With DFT-LDA, we obtain for hexagonal Nb1 S4 W1 (space group P-6m2, No. 187) (under biaxial strain of +1.5% in the (0001) plane, other dimensions fixed) a density of states within about 0.2 eV of the Fermi energy of 0.443 states/eV per atom.
Calculations on NiAs-type NiSe with optB88-vdW yield a density of states within about 0.2 eV of the Fermi energy of 0.665 states/eV per atom and an average Fermi velocity of 3.986 10⁵ m/s.
With r²SCAN, we obtain for Ca2PbSn5 (space group Pmmm) a density of states within about 0.2 eV of the Fermi energy of 0.341 states/eV per atom.
With rev-vdW-DF2, we obtain for cubic Hg4 Ni1 (space group Im-3m, No. 229) (at 6 GPa) (remark: doubtful) a density of states within about 0.2 eV of the Fermi energy of 0.259 states/eV per atom.
Calculations on monoclinic Ag1 Al1 (space group C2/m, No. 12) (under biaxial strain of -1% in the (100) plane) with optB88-vdW yield a density of states within about 0.2 eV of the Fermi energy of 0.358 states/eV per atom and an average Fermi velocity of 9.607 10⁵ m/s.
With GGA-PBEsol, we obtain for a two-dimensional crystal of Cu1 Te1 a density of states within about 0.2 eV of the Fermi energy of 0.316 states/eV per atom.
With GGA-PBEsol, we obtain for tetragonal O6 Sb1 Sr2 V1 (space group P4/mmm, No. 123) a density of states within about 0.2 eV of the Fermi energy of 0.242 states/eV per atom, a degree of spin polarisation around EF of 69.81 % and a maximum atom-resolved spin moment of 1.398 μ_B.
Calculations on Nb3Ir (space group Pm-3n) (-2.4% biaxial strain in the (001) plane) with r²SCAN (remark: doubtful: the k-mesh, or the interpolation on it, may be too coarse) yield a density of states within about 0.2 eV of the Fermi energy of 0.592 states/eV per atom.
Calculations on orthorhombic As1 B2 In2 Sb3 (space group Pmm2, No. 25) with r²SCAN yield a density of states within about 0.2 eV of the Fermi energy of 0.128 states/eV per atom.
Calculations on a two-dimensional crystal of C1 Hg1 Se1 Si1 (isotropic in-plane strain of +3%) with PBEsol+SOC yield a density of states within about 0.2 eV of the Fermi energy of 0.386 states/eV per atom.
Calculations on rhombohedral Cu1 Ga1 O2 (space group R3m, No. 160) with GGA-PBEsol yield a density of states within about 0.2 eV of the Fermi energy of 0.355 states/eV per atom and an average Fermi velocity of 1.835 10⁵ m/s.
With GGA-PBEsol, we obtain for trigonal O3 Pr2 (space group P-3m1, No. 164) (ε = +1% along [0001], all other strain components zero) a density of states within about 0.2 eV of the Fermi energy of 2.266 states/eV per atom, a degree of spin polarisation around EF of 100 %, a maximum atom-resolved spin moment of 1.859 μ_B, a ΔE vs. the undeformed cell of 0.556 meV atom⁻¹ and a σ (uniaxial, tension positive) of 1.484 GPa.
With r2SCAN+rVV10, we obtain for ReSSe (space group R3m) a density of states within about 0.2 eV of the Fermi energy of 0.689 states/eV per atom and an average Fermi velocity of 3.535 10⁵ m/s.
Calculations on a two-dimensional crystal of Al1 Au2 Ga1 Se2 Te2 (cell parameters taken from In2AlGaSe2Te2) with GGA-PBEsol yield a density of states within about 0.2 eV of the Fermi energy of 0.475 states/eV per atom.
With DFT-LDA, we obtain for tetragonal Cr1 N5 Zr4 (space group I4/m, No. 87) a density of states within about 0.2 eV of the Fermi energy of 0.435 states/eV per atom, a degree of spin polarisation around EF of 23.72 % and a maximum atom-resolved spin moment of 2.665 μ_B.
With AM05, we obtain for tetragonal Cu1 O5 Zn4 (space group I-4m2, No. 119) a density of states within about 0.2 eV of the Fermi energy of 0.466 states/eV per atom and a maximum atom-resolved spin moment of 0.000 μ_B.
With GGA-PBE, we obtain for monoclinic Co4 Hf1 Si4 Zr1 (space group C2/m, No. 12) (-3% [100] uniaxial strain) a density of states within about 0.2 eV of the Fermi energy of 0.561 states/eV per atom.
Calculations on tetragonal Ba2 Sb1 (space group I4/mmm, No. 139) (+1.8% [110]/[001] shear strain) with WC yield a density of states within about 0.2 eV of the Fermi energy of 0.613 states/eV per atom.
With rev-vdW-DF2, we obtain for orthorhombic Al1 In3 N2 Sb2 (space group Cmm2, No. 35) (at 3 GPa) a density of states within about 0.2 eV of the Fermi energy of 0.263 states/eV per atom.
Calculations on monoclinic S1 Se2 Sn4 Te1 (space group Pm, No. 6) (cell parameters taken from Ge4SSe2Te) with LAK (remark: doubtful) yield a density of states within about 0.2 eV of the Fermi energy of 0.050 states/eV per atom.
Calculations on trigonal ordered PbGe0.5Sn0.5 (space group P3m1, No. 156) with GGA-PBE yield a density of states within about 0.2 eV of the Fermi energy of 0.395 states/eV per atom.
Calculations on orthorhombic Mg1 Pb1 (space group Pmma, No. 51) with GGA-PBE (remark: doubtful) yield a density of states within about 0.2 eV of the Fermi energy of 0.403 states/eV per atom.
With r²SCAN, we obtain for orthorhombic Mo1 N2 Ti3 (space group Imm2, No. 44) (under biaxial strain of -2% in the (001) plane) a density of states within about 0.2 eV of the Fermi energy of 0.615 states/eV per atom.
With DFT-LDA, we obtain for tetragonal Ni3 Pb2 Pt3 (space group P-4m2, No. 115) (remark: doubtful) a density of states within about 0.2 eV of the Fermi energy of 0.368 states/eV per atom.
With GGA-PBEsol, we obtain for monoclinic Al2 Bi3 Ga2 Sb1 (space group Pm, No. 6) (remark: doubtful) a density of states within about 0.2 eV of the Fermi energy of 0.309 states/eV per atom.
With DFT-LDA, we obtain for tetragonal ordered NiGa0.5Al0.5 (space group P4/mmm, No. 123) a density of states within about 0.2 eV of the Fermi energy of 0.399 states/eV per atom and an average Fermi velocity of 7.167 10⁵ m/s.
With GGA-PBEsol, we obtain for Al a density of states within about 0.2 eV of the Fermi energy of 0.391 states/eV per atom, an average Fermi velocity of 14.95 10⁵ m/s, a Voigt–Reuss–Hill shear modulus of 34.67 GPa, a Young's modulus (Voigt–Reuss–Hill average) of 91.31 GPa, a stiffness matrix element C11 of 122.0 GPa and a stiffness matrix element C12 of 63.48 GPa. Experimentally, it has a shear modulus of 26.1 GPa (293 K), a Young's modulus of 69 GPa (293 K), a C11 of 107 GPa (single crystal, 300 K) and a C12 of 62 GPa (fcc, single crystal, 298 K).
Calculations on hexagonal Co6 Mo1 Nb1 (space group P-6m2, No. 187) with GGA-PBE yield a density of states within about 0.2 eV of the Fermi energy of 0.804 states/eV per atom, a degree of spin polarisation around EF of 2.44 % and a maximum atom-resolved spin moment of 0.471 μ_B.
Calculations on WGeSi (space group I4mm) (+3.38% shear strain between [100] and [001]) with GGA-PBE yield a density of states within about 0.2 eV of the Fermi energy of 0.187 states/eV per atom, an average Fermi velocity of 4.764 10⁵ m/s, a ΔE vs. the undeformed cell of 8.832 meV atom⁻¹ and a τ of 5.695 GPa.
Calculations on rhombohedral Ir1 Li2 O6 Os1 (space group R-3, No. 148) with SCAN yield a density of states within about 0.2 eV of the Fermi energy of 0.424 states/eV per atom.
Calculations on Hf2RuNi (space group P4/mmm) (-1% biaxial strain in the (001) plane) with LDA+SOC (remark: doubtful: the k-mesh, or the interpolation on it, may be too coarse) yield a density of states within about 0.2 eV of the Fermi energy of 0.719 states/eV per atom.
Calculations on monoclinic Ge1 Nb2 Si3 Ta2 (space group Pm, No. 6) with optB88-vdW yield a density of states within about 0.2 eV of the Fermi energy of 0.404 states/eV per atom.